Computed values

zincblende BN, missing B atom, q = -2, S = 1/2, approximately C_3v symmetry by r2SCAN on HSE06 geometries -> N↑ − N↓ summed over all B atoms -0.03 electrons, N↑ − N↓ summed over all N atoms 1.02 electrons
alpha-quartz SiO2 (space group P3221), B on Si's site next to F on O's site, charge -1, spin 1/2, about C1 symmetry by r2SCAN on HSE06 geometries (remark: this charge is never the stable one) -> N↑ − N↓ summed over all B atoms 0.01 electrons, N↑ − N↓ summed over all F atoms 0.11 electrons, N↑ − N↓ summed over all O atoms 0.24 electrons, N↑ − N↓ summed over all Si atoms 0.65 electrons
diamond cubic Si, B interstitial, spin-1/2 center with charge 0, near-Cs symmetry by PBEsol on HSE06 geometries (remark: this charge is never the stable one) -> N↑ − N↓ summed over all B atoms 0.26 electrons, N↑ − N↓ summed over all Si atoms 0.74 electrons
4H-SiC (space group #186), B interstitial, 4H structure, spin-1/2 center with net charge 0 and roughly Cs symmetry by DD-PBE0 on HSE06 geometries (remark: this charge is never the stable one) -> N↑ − N↓ summed over all B atoms 0.07 electrons, N↑ − N↓ summed over all C atoms 0.62 electrons, N↑ − N↓ summed over all Si atoms 0.30 electrons